Calculated properties

compound, symmetry, system, functional, remark, result
amorphous In-Ga-Zn oxide (In:Ga:Zn = 2:3:1), -, "O atom (bonded to 2 In and 1 Zn; 3.81 Å from the defect) at interstitial H (charge -1; as H on metal; nearest metals In at 2.0 Å, In at 2.0 Å, Ga at 2.6 Å, Zn at 3.2 Å and In at 3.3 Å)", LAK on r2SCAN geometries, such values missed their lab check; a learned potential made the glass; usually not the lowest form at this charge, ¹⁷O C_Q 5.33 MHz
Si, -, "zinc-chromium pair (Zn_Si–Cr_i), net spin 3 μB at charge +1 and 4 μB at charge 0", HSE06 + one-dimensional multiphonon theory, "other routes probably dominate; depends on where the coupling is taken; such values missed their lab check badly, and real capture can be far faster", "direct nonradiative multiphonon hole capture cross section at room temperature, initial charge state 0 7.9e-19 cm²; direct nonradiative multiphonon hole capture cross section at T = 150 K, initial charge state 0 6.6e-20 cm²; direct nonradiative multiphonon hole capture cross section at T = 450 K, initial charge state 0 3.8e-18 cm²; hole capture coefficient Cp at room temperature by direct multiphonon capture, initial charge state 0 1.2e-11 cm³/s; thermal activation energy of σp near 300 K, hole capture by the defect in charge state 0 0.10 eV"
one Cl atom replacing one O atom in amorphous In-Ga-Zn oxide (In:Ga:Zn atomic ratio 1:1:4), -, -, r2SCAN meta-GGA, a learned potential made the glass; not checked against measurements; a lower hop is often missed; one hop doesn't show how mobile it is, "σ(Ea) over sites, lowest single hop of Cl, q = +1 0.43 eV"
near-interface Al vacancy in Al2O3/Al0.25Ga0.75N(0001), -, "3.4 Å into the Al0.25Ga0.75N from interface 1, the Ga face, (0001), of Al0.25Ga0.75N against Al2O3, at a site bonded to 4 N", HSE06 hybrid DFT, one site in one model; the defect moves or rebonds away from this site; a broken-symmetry spin state; this method missed its lab check, energy of the +3/+1 transition level relative to the valence-band edge of Al0.25Ga0.75N 0.82 eV; depth of the (+3/+1) level below the Al0.25Ga0.75N conduction band minimum 2.90 eV; thermodynamic transition level ε(+3/+1) relative to the valence band maximum of amorphous Al2O3 1.03 eV; trap level (+3/+1) below EC of a-Al2O3 4.40 eV
RuCl2(CO)3 + Zn(C2H5)2 → Ru(C2H5)Cl(CO)3 + Zn(C2H5)Cl (gas-phase ligand exchange), -, -, r2SCAN-D4//ωB97X-D3(BJ), not checked against measurements, enthalpy of reaction at 298 K -104.9 kJ/mol
4-atom Mg cluster on the Pt(111) surface, -, lowest heaped or upright form, r2SCAN+rVV10, the program warned about an electronic state, r_min(Mg-Mg) within the cluster 3.05 Å; shortest distance to a surface Pt atom 2.50 Å; Σq_Bader over the cluster atoms 3.54 e; net Hirshfeld spin moment of the cluster 0.9 Bohr magnetons; cluster–substrate binding energy excluding the relaxation of the detached cluster (positive = bound) 9.01 eV
NbC, "Fm-3m, no. 225", manganese interstitial migration, PBEsol on r2SCAN geometries, not checked against measurements; the ideal crystal is unstable in this method, "barrier to long-range 3D migration 1.62 eV; transition-state solution energy of Mn, highest saddle, vs. elemental bulk Mn 6.47 eV"
clean bixbyite Y2O3(111) surface, -, "F atom (in F5Mo; bonded to Mo, and to Y of the surface) of reacted MoF6 (split into F5Mo (on O and Y) and F (on Y)), coverage 0.52 per nm²", HSE06 ΔSCF on r2SCAN+rVV10 geometries, "its lab check passed, but had no case like this; other products may be lower; less sure, as electrons probably drifted into a level that the hole pulls down", "EB(F 1s) (adsorbate-free surface E_vac = 0, calibrated to one experimental line) 690.45 eV"
amorphous SiO2 on amorphous InGaZnO4 (model 2), -, added N atom (bonded to 1 N at 1.09 Å; 4.9 Å into the amorphous InGaZnO4 from the interface) at an O vacancy with 2 N in place of 2 O beside it (charge +6; 4.0 Å into the amorphous InGaZnO4 from the interface) in a stack, HSE06 hybrid DFT, one small model of the interface; includes a wider rearrangement of the stack; an unsure alignment; atoms move off their sites; the defect has rebonded away from its first site, ground-state intrinsic atomic orbital (IAO) charge on the nitrogen atom 0.04 e
amorphous In-Ga-Zn-O (In:Ga:Zn = 3:1:1), -, "O atom (bonded to 3 In and 1 Ga at 1.86 to 2.32 Å), defect-free, quenched sample 8", r2SCAN with semicore states, such values missed their lab check; a learned potential made the glass, ¹⁷O C_Q -2.97 MHz
ZnEt2 adsorbed on bare Ru(10-10), -, "coverage 1.09 per nm², reacted: split into ZnC2H5 (on Ru) and C2H5 (on Ru), 1 Zn-C bond opened", r2SCAN+rVV10, this method missed its lab check; other products may be lower, energy change on reactive adsorption of the gas-phase molecule (negative if exothermic) -3.57 eV
Si2CN4, "Aea2, no. 41", molybdenum substitutional on carbon, G0W0@r2SCAN + r2SCAN relaxation energies, less sure for a partly filled d or f shell; a charge may not be stable; an unsure finite-size correction; the carriers may be the host's own; the host's gap may be too narrow; not converged with the cell's size; not checked against measurements, (4−/3−) defect level above the top of the valence band 6.48 eV
dissociation of adsorbed SiH3N(CH3)2 into adsorbed N(CH3)2 and SiH3 on the Co/Si-terminated CoSi(100) surface bearing 4.3 PF3 per nm², -, 1.17 nm² cell, rev-vdW-DF2, "this method missed its lab check on clean surfaces' barriers; an adsorbed state may be short-lived; only an estimate, as no saddle converged", activation energy from the adsorbed reactant 2.01 eV
amorphous GeS2 network, -, "one HCl molecule, at one cell's lowest site, centred 3.38 Å from the nearest atom of the undisturbed glass, closest contact H to S 2.23 Å", PBE0-D3(BJ) on r2SCAN+rVV10 geometries, "not checked against measurements; a learned potential made the glass; for the intact gas, which may also react with the glass", incorporation energy relative to the isolated gas species (negative if bound) -0.45 eV
N2 on the (111) surface of iridium precovered with 2.9 CH2CHCH2 species per nm², -, 1.03 nm² cell, r2SCAN+rVV10//rev-vdW-DF2, the same calculation in rev-vdW-DF2 missed its lab check on clean surfaces, "adsorption energy (negative values indicate binding) -0.71 eV; E_ads − E_ads(clean surface), positive if weaker 0.06 eV"
the aqueous cleavage of the Ta-O bond of TaO(OH)2-OTaO(OH)2 (a cluster model of Ta2O5) by F⁻, -, "4 further explicit waters, etchant at 1 mol/L, a path on which the metal first binds the new group", ωB97M-V/C-PCM//B3LYP-D4, "this method missed its lab check; includes the metal's uptake of water; the metal may hold too few waters; forms with a further bridge, which can be much lower, were left out", "G_rel of the product complex (25 °C, reference: infinitely separated reactants) -167.2 kJ/mol"
a free-standing (011) film of 8 cation layers cut from monoclinic (P21/c) Hf0.5Zr0.5O2, -, "Hf and Zr in alternate planes, with 3 HCl taken up on each face per 38 Å² cell", r2SCAN+rVV10, not checked against measurements; some molecules are loosely bound and turn easily; sensitive to the arrangement of H, atoms-in-molecules (AIM) charge averaged over OH species bonded to 2 cations on the face with the higher-lying vacuum level -0.66 e; average bond length of OH bonded to 3 cations on the surface with the higher vacuum level 2.29 Å; atoms-in-molecules (AIM) charge averaged over OH species bonded to 3 cations on the face with the higher-lying vacuum level -0.70 e
clean hexagonal La2O3(0001) after uptake of 3.3 HBr/nm², -, 1.20 nm² cell, r2SCAN+rVV10, "a rebuilt layer, which a real surface needn't reach", "mean net atomic charge (Bader) before modification, surface O that gains 1 added H neighbors -1.38 e; final-state mean Bader charge of surface oxygen bonded to 1 added H -1.33 e; avg. O-La back bond length, surface before modification, intact bonds, surface O with 1 added H 2.348 Å; ⟨d(O–La)⟩ of the intact back bonds after modification for surface O bonded to 1 of the added H atoms 2.544 Å"
V_Si close to the interface between pseudomorphic Ge and Si(001), -, "3.4 Å into the Si from interface 1, at a site bonded to 4 Si, Fermi level at the VBM of Ge, against Si", HSE06 hybrid DFT, one site in one model; not checked against measurements, formation energy (q = 0) 4.06 eV; formation energy (q = -2) 3.72 eV
reaction Co(tmeda)Cl2* → Co(CH3N(CH3)CH2CHN(CH3)CH3)Cl2* + H* on Si-terminated CoSi2(111), -, tmeda: tetramethylethylenediamine, rev-vdW-DF2, "this method missed its lab check; the barrier may be far too high, as the path may not begin at the reactant's lowest pose; only an estimate, as no saddle converged", activation energy from the adsorbed reactant 0.76 eV; energy of the activated complex relative to the reactant in the gas phase -1.59 eV
cristobalite-like GeSe2, "I-42d, no. 122", nickel interstitial, HSE06 hybrid DFT, -, "shortest Ni–Se bond length, q = +2 2.44 Å; shortest Ni–Se bond length, q = +1 2.43 Å; shortest Ni–Se bond length, q = -1 2.31 Å"
2H-MoTe2, -, gold interstitial, r2SCAN+rVV10, -, Bader charge of the Au atom in charge state +1 -0.31 e; Bader charge of the Au atom in charge state 0 -0.25 e; Bader charge of the Au atom in charge state -1 -0.36 e
all-amorphous HfO2-on-InGa3Zn2O8 stack, -, O atom (bonded to 1 Ga at 1.79 Å and 2 Zn at 1.93 to 1.94 Å; 2.5 Å from the defect's centre; 0.5 Å into the amorphous InGa3Zn2O8 from the interface) at an O vacancy with added 2 F (charge 0; 2.4 Å into the amorphous InGa3Zn2O8 from the interface) in a stack, HSE06 hybrid DFT, one small model of the interface, ground-state intrinsic atomic orbital (IAO) charge on the oxygen atom -1.11 e
adsorbed Zr monomer at a type-B step (triangular microfacet) on Cu(111), -, -, transition-state theory on r2SCAN+rVV10, "this method missed its lab check on barriers; the adatom is metastable, as it's lower once it enters or rearranges the surface; only a scale, as the barrier is under 3 kT", k_terrace per path for hopping (T = 25 °C) 5.6e+11 s⁻¹; k_terrace per path for hopping (T = 100 °C) 7.1e+11 s⁻¹; k_terrace per path for hopping (T = 250 °C) 9.4e+11 s⁻¹; k_terrace per path for hopping (T = 400 °C) 1.1e+12 s⁻¹